Simulation summary

## ZnAl2Br8 [C2/m]
r2SCAN+rVV10 results
field gradient Vzz (Zn): 3.17 ×10²¹ V/m²
field gradient's asymmetry (Zn): 0.03
quadrupole coupling size (Zn): 9.35 MHz
highest NQR line (Zn): 2.81 MHz
field gradient Vzz (Al): -1.41 ×10²¹ V/m²
field gradient's asymmetry (Al): 0.78

## tetragonal CrCoRh4Ga2 intermetallic [#123]
DFT (r2SCAN) results
electrons per atom (filled shells, Ga 4s): 1.2
band centre from the Fermi level (filled shells, Ga 4s): -7.32 eV
electrons per atom (filled shells, Ga 4p): 2.3
band centre from the Fermi level (filled shells, Ga 4p): -4.02 eV

## monoclinic Zr4Nb3 intermetallic [#11]
DFT (r2SCAN) results
electrons per atom (filled shells, Zr 4d): 3.1
band centre from the Fermi level (filled shells, Zr 4d): -1.37 eV
electrons per atom (filled shells, Nb 4d): 4.3
band centre from the Fermi level (filled shells, Nb 4d): -1.61 eV

## tetragonal Mg3VIr4 intermetallic [#123]
DFT (r2SCAN) results
largest spin moment within a sphere: 0.53 μB

## trigonal MgRhAg intermetallic [#156]
DFT (r2SCAN) results
interband ε2 (3 eV): 11
interband ε2 (5 eV): 3.6

## hexagonal tantalum nitride TaN [#189]
DFT (r2SCAN) results
permittivity at 633 nm (ε1): 8.5
permittivity at 633 nm (ε2): 13

## monoclinic Zn3Ga7 intermetallic [#12]
DFT (r2SCAN) results
states at the Fermi level per eV per atom of its element (Zn 3d): 0.011
states at the Fermi level per eV per atom of its element (Ga 4s): 0.096
states at the Fermi level per eV per atom of its element (Ga 4p): 0.32

## tetragonal Sc2MnGeC [#123]
DFT (r2SCAN) results
electrons per atom (filled shells, Sc 3d): 1.8
band centre from the Fermi level (filled shells, Sc 3d): -2.71 eV
electrons per atom (filled shells, Mn 3d): 5.5
band centre from the Fermi level (filled shells, Mn 3d): -3.18 eV
electrons per atom (filled shells, Ge 4s): 1.5
band centre from the Fermi level (filled shells, Ge 4s): -8.82 eV